Simulation summary

detachment of CH₃NC(CH₃)NCH₂ from the Co adatom of Co(CH₃NC(CH₃)NCH₂)* on Co(0001), with CH₃NC(CH₃)NCH₂ remaining on the surface / optB88-vdW//rev-vdW-DF2 (remark: the same calculation in rev-vdW-DF2 missed its lab check) / activation barrier from the adsorbed reactant 0.51 eV
reaction SiC* → C* + Si* on Al-terminated Al₃Ti(110) / rev-vdW-DF2 (remark: this method missed its lab check) / activation barrier from the adsorbed reactant 1.02 eV
splitting of chemisorbed CH₂CHC into adsorbed CHCHC and a hydrogen adatom on Si-terminated TaSi₂(101̄2) / rev-vdW-DF2 (remark: this method missed its lab check; the surface itself rearranges) / activation barrier from the adsorbed reactant 0.61 eV
H-transfer step from adsorbed RuH(PF₂) to the Ru(0001) surface, RuH(PF₂)* → Ru(PF₂)* + H* / RPBE//rev-vdW-DF2 / activation barrier from the adsorbed reactant 0.14 eV
bond cleavage in adsorbed SiH₂N(C(CH₃)(NCH(CH₃)₂))(CH(CH₃)₂) yielding the adsorbates iPr-amd and SiH₂ on silicon-terminated CoSi₂(111), iPr-amd: N,N'-diisopropylacetamidinate / rev-vdW-DF2 (remark: this method missed its lab check) / activation barrier from the adsorbed reactant 0.75 eV
CH* → C* + H* on Al/Co-terminated CoAl(110) / rev-vdW-DF2 (remark: this method missed its lab check) / activation barrier from the adsorbed reactant 0.90 eV
H-transfer step from adsorbed CH₃CH(CH₃)OH to the Mo(110) surface, CH₃CH(CH₃)OH* → CH₃C(CH₃)OH* + H* / rev-vdW-DF2 (remark: this method missed its lab check) / activation barrier from the adsorbed reactant 0.88 eV / energy of the transition state relative to the gas-phase reactant -0.15 eV
reaction SiI2N(C(CH3)(NCH3))(CH3)* → SiIN(C(CH3)(NCH3))(CH3)* + I* on Sc/Si-terminated ScSi(010) (axes c < a < b) / r2SCAN+rVV10//rev-vdW-DF2 (remark: the same calculation in rev-vdW-DF2 missed its lab check; the program warned about an electronic state; the saddle is mainly another motion than the bond's breaking) / activation barrier from the adsorbed reactant 0.09 eV
conversion of adsorbed cyclo[CCHCHCHCH] to adsorbed CHCHCHCHC on RhAl(110) terminated by both Al and Rh / r2SCAN+rVV10//rev-vdW-DF2 (remark: the same calculation in rev-vdW-DF2 missed its lab check; the saddle has no imaginary mode on a rigid slab) / activation barrier from the adsorbed reactant 1.10 eV
CH₃N(C)CH₂CH₂N(CH₃)CH₃* → CH₃N(C)CH₂CH₂N(CH₂)CH₃* + H* on Al/Ni-terminated NiAl(110) / rev-vdW-DF2 (remark: this method missed its lab check) / activation barrier from the adsorbed reactant 1.41 eV
splitting of chemisorbed SiClF into adsorbed SiCl and a fluorine adatom on Si-terminated Mo₅Si₃(110) / rev-vdW-DF2 (remark: this method missed its lab check) / activation barrier from the adsorbed reactant 0.85 eV
reaction Ir(cyclo[CCH2CH2CHCHCH2CH2CH])(EtCp)* → Ir(EtCp)* + cyclo[CCH2CH2CHCHCH2CH2CH]* on Ir(211) / RPBE//rev-vdW-DF2 (remark: the barrier may be far too high, as the path may not begin at the reactant's lowest pose; only an estimate, as no saddle converged) / activation barrier from the adsorbed reactant 1.44 eV
the reaction PH3* → PH2* + H* on Si-terminated NiSi2(111) / r2SCAN+rVV10//rev-vdW-DF2 (remark: the same calculation in rev-vdW-DF2 missed its lab check) / activation barrier from the adsorbed reactant 0.34 eV / energy of the transition state relative to the gas-phase reactant -0.20 eV
Mo(HCl)NCl₃* → MoNCl₃* + HCl* on the Mo/N-terminated β-Mo₂N(001) surface / r2SCAN+rVV10//rev-vdW-DF2 (remark: the same calculation in rev-vdW-DF2 missed its lab check; only an estimate, as no saddle converged) / activation barrier from the adsorbed reactant 0.26 eV
surface reaction CH₃C(O)₂CHC(CH₃)O(ads) → acac(ads) + O(ads) on Cu(111), acac: acetylacetonate / RPBE//rev-vdW-DF2 / activation barrier from the adsorbed reactant 0.21 eV
surface reaction SiH₃CH₃_ads → CH₃_ads + SiH₃_ads on C54 TiSi₂(111), Si termination / optB88-vdW//rev-vdW-DF2 (remark: the same calculation in rev-vdW-DF2 missed its lab check) / activation barrier from the adsorbed reactant 0.89 eV / energy of the transition state relative to the gas-phase reactant 0.47 eV